First-principles data

Crystal & Symmetry & System & Method & Remark & Result \\
\hline
C$_3$Ga$_3$Lu$_2$Nb$_4$ & Cmcm, No. 63 & (110) surface plane & r2SCAN & - & vacuum work function 3.49 eV \\
rhombohedral RbTmS$_2$(10$\bar{1}$4) on orthorhombic Mg$_2$PN$_3$(100) & - & - & r2SCAN+rVV10 & - & W$_{sep}$ 0.783 J m-2; minimum atom–atom distance between film and substrate 2.37 Å; interface dipole (ID) 0.309 eV \\
Fd-3m LaPt2(100) on Fm-3m CaO(100) & - & - & r2SCAN+rVV10 with HSE06 band edges & this method failed a lab check: a barrier's change between two metals on one substrate & electron injection barrier 1.82 eV; hole injection barrier 3.50 eV \\
hexagonal Sc$_5$Si$_3$(0001) on trigonal CaI$_2$(0001) & - & - & r2SCAN+rVV10 with HSE06 band edges & this method failed a lab check: a barrier's change between two metals on one substrate & electron injection barrier 0.538 eV; hole injection barrier 3.74 eV \\
Pm-3m KMgF3(110) on P63mc InN(11-20), fit 2 & - & - & r2SCAN+rVV10 with HSE06 band edges & - & valence band offset E$_v$(KMgF$_3$) − E$_v$(InN) -4.67 eV; conduction band offset E$_c$(KMgF$_3$) − E$_c$(InN) 4.44 eV \\
Al$_2$NdPt & Cmcm, No. 63 & - & r2SCAN & - & volume 20.4 Å³ per atom \\
Cu(001) on anti-anatase-structured Mo$_2$N(100) & - & - & r2SCAN+rVV10 & - & W$_{sep}$ 2.97 J m-2; effective work of adhesion min(W$_{sep}$, 2γ_metal) 2.97 J m-2; angle of contact 61.9 degrees; equilibrium interface separation d$_{eq}$ 2.05 Å \\
monoclinic La$_2$Si$_2$O$_7$(001) on orthorhombic CsPbBr$_3$(010) & - & - & r2SCAN+rVV10 & - & W$_{sep}$ 0.956 J m-2; minimum atom–atom distance between film and substrate 2.31 Å; interface dipole (ID) -0.841 eV \\